Within HSE06 hybrid DFT, Cu2CdSnSe2S2 [No. 5] is found to have a volume per atom of 23 Å³/atom.
Within DFT (PBEsol), PdPtInPb [Cmcm] is found to have a volume per atom of 19 Å³/atom.
NaBa2Th2Os6Si6 [No. 139] was studied in r2SCAN meta-GGA, where its volume per atom equals 22 Å³/atom.
Ru2PS3 [P21] was studied in DFT (PBEsol), where its volume per atom equals 15 Å³/atom.